a-Al2O3 with OH coverage of 7.2 nm⁻², surface Al atom (bonded to 4 O, and to O of the adsorbate; 1.2 Å below the adsorbate-free surface's top heavy atom) beside adsorbed atomic O, coverage 0.90 × 10¹⁴ cm⁻² by r²SCAN+rVV10 (remark: one small patch, and a learned potential made the glass; the surface is metastable, as it has a lower form; at best metastable, as a reacted form is lower; a bond of the surface opens) → shortest bond length Al-O 1.73 Å, longest bond length Al-O 1.94 Å, bond length Al-O (to the adsorbate) 1.93 Å